Pt₃Zn₇ (Amm2)
functional: DFT (PBEsol)
density of electronic states g(E) within roughly 0.2 eV on either side of the Fermi level: 0.258 states/eV per atom

Nb2Pt3 (Immm)
functional: DFT-LDA
density of electronic states g(E) within roughly 0.2 eV on either side of the Fermi level: 0.614 states/eV per atom

Pt₃Ag₅ (Cmmm), +4.5% shear, axes [100] and [010]
functional: DFT (PBEsol)
density of electronic states g(E) within roughly 0.2 eV on either side of the Fermi level: 0.470 states/eV per atom
E_strain: 6.261 meV per atom
shearing stress (τ): 2.882 GPa

V2CrRuN4 (P3m1)
functional: LAK
density of electronic states g(E) within roughly 0.2 eV on either side of the Fermi level: 0.587 states/eV per atom

Ti2FePt (P4/mmm)
functional: vdW-DF2
density of electronic states g(E) within roughly 0.2 eV on either side of the Fermi level: 0.942 states/eV per atom
mean magnitude of the group velocity on the Fermi surface: 2.705 10⁵ m/s

V5Ga4 (I4/mmm), +0.75% biaxial strain in the (001) plane
functional: DFT (PBEsol)
density of electronic states g(E) within roughly 0.2 eV on either side of the Fermi level: 0.538 states/eV per atom
E_strain: 0.800 meV per atom
average of the two in-plane principal stresses (tension taken as positive): 1.318 GPa

KCu4S3 (P4/mmm), -1% biaxial strain in the (001) plane
functional: hybrid DFT (HSE06)
density of electronic states g(E) within roughly 0.2 eV on either side of the Fermi level: 0.335 states/eV per atom
E_strain: 0.905 meV per atom
average of the two in-plane principal stresses (tension taken as positive): -0.905 GPa

Sc₃TiSn₂N₂ (P3m1), (0001) biaxial strain, ε = -0.8%
functional: r2SCAN+D3(BJ)-ATM
density of electronic states g(E) within roughly 0.2 eV on either side of the Fermi level: 0.370 states/eV per atom
E_strain: 1.851 meV per atom
average of the two in-plane principal stresses (tension taken as positive): -2.393 GPa

Ge₃Te₄ (R3̄m), 4 GPa
functional: rSCAN
density of electronic states g(E) within roughly 0.2 eV on either side of the Fermi level: 0.467 states/eV per atom

Zr₄SiN₅ (R3̄m)
functional: DFT (PBEsol)
density of electronic states g(E) within roughly 0.2 eV on either side of the Fermi level: 0.345 states/eV per atom

Cr₇Ga₃ (C2/m)
functional: DFT (r2SCAN)
remark: doubtful
density of electronic states g(E) within roughly 0.2 eV on either side of the Fermi level: 0.260 states/eV per atom
spin polarization around the Fermi energy: -31.31 %
highest spin moment of any atom: 2.883 μ_B

NaCl-type zinc selenide, 4 GPa
functional: DFT (r2SCAN)
density of electronic states g(E) within roughly 0.2 eV on either side of the Fermi level: 0.259 states/eV per atom
mean magnitude of the group velocity on the Fermi surface: 4.338 10⁵ m/s

In₂NAs (R3m)
functional: DFT (PBEsol)
density of electronic states g(E) within roughly 0.2 eV on either side of the Fermi level: 0.195 states/eV per atom

Ir₂NiCu₂Al₅ (Cm), (010) biaxial strain, ε = +1.5%
functional: DFT (PBEsol)
density of electronic states g(E) within roughly 0.2 eV on either side of the Fermi level: 0.412 states/eV per atom
E_strain: 5.459 meV per atom
average of the two in-plane principal stresses (tension taken as positive): 3.996 GPa

1T''-vanadium ditelluride (C2/m)
functional: DFT-LDA
density of electronic states g(E) within roughly 0.2 eV on either side of the Fermi level: 0.607 states/eV per atom

SrCu₂PbSb₂ (P3̄m1)
functional: r2SCAN+SOC
density of electronic states g(E) within roughly 0.2 eV on either side of the Fermi level: 0.180 states/eV per atom

AuZn5 (P4/mmm)
functional: TPSS
density of electronic states g(E) within roughly 0.2 eV on either side of the Fermi level: 0.287 states/eV per atom

VAg₃ (P6₃/mmc)
functional: DFT (r2SCAN)
density of electronic states g(E) within roughly 0.2 eV on either side of the Fermi level: 0.752 states/eV per atom
highest spin moment of any atom: 2.785 μ_B

TiScBr₆ (R3̄), using the TiGaBr₆ cell parameters
functional: r2SCAN+D3(BJ)
remark: doubtful: the run may have ended in a false, metastable or unconverged electronic or spin state
density of electronic states g(E) within roughly 0.2 eV on either side of the Fermi level: 0.582 states/eV per atom

LaCoAl₆ (P4/mmm)
functional: BEEF-vdW
density of electronic states g(E) within roughly 0.2 eV on either side of the Fermi level: 0.429 states/eV per atom

TiVN₂ (R3̄m), +1.2% [112̄0] uniaxial strain
functional: DFT (r2SCAN)
density of electronic states g(E) within roughly 0.2 eV on either side of the Fermi level: 0.538 states/eV per atom
mean magnitude of the group velocity on the Fermi surface: 4.613 10⁵ m/s
E_strain: 2.145 meV per atom
uniaxial tensile stress (negative in compression): 5.547 GPa

Ru3Pt2Ag (Cm), +1% biaxial strain in the (001) plane, other dimensions held
functional: MS0
density of electronic states g(E) within roughly 0.2 eV on either side of the Fermi level: 1.091 states/eV per atom

V₄C₂SnPb (P6̄m2)
functional: DFT (PBEsol)
remark: doubtful: the average over energy may be far from the value at the Fermi level itself, and can even change the other way
density of electronic states g(E) within roughly 0.2 eV on either side of the Fermi level: 0.681 states/eV per atom

CrRhGa (P3m1)
functional: r2SCAN+SOC
density of electronic states g(E) within roughly 0.2 eV on either side of the Fermi level: 0.606 states/eV per atom
highest spin moment of any atom: 3.396 μ_B
maximum magnitude of the site-projected orbital moment: 0.012 μ_B